| Compound | Space group | Case | Method | Remark | ⁷⁵As isotropic hyperfine coupling constant a$_{iso}$ [MHz] | Axial component T of the As-75 hyperfine tensor (A∥ = a$_{iso}$ + 2T) [MHz] |
|---|---|---|---|---|---|---|
| zinc-blende GaAs | F-43m | As on Ga's site next to Be on Ga's site, charge 0, spin 1/2, about Cs symmetry, nucleus: As with 3 Ga at 2.48 to 2.49 Å and 1 As at 2.52 Å, 4.13 Å from the atom with the most spin, mean of 2 alike | HSE06 hybrid DFT | the isotropic part lacks core polarization; in a test radical the isotropic part was over 25% off the all-electron value | 111 | 45.3 |
| wurtzite GaN | P63mc | As on N's site next to Be on Ga's site, charge 0, spin 1/2, about Cs symmetry, nucleus: As with 1 Be at 2.28 Å and 3 Ga at 2.29 to 2.30 Å, part of the defect and with the most spin | HSE06 hybrid DFT | the isotropic part lacks core polarization; in a test radical the isotropic part was over 25% off the all-electron value | 203 | 197 |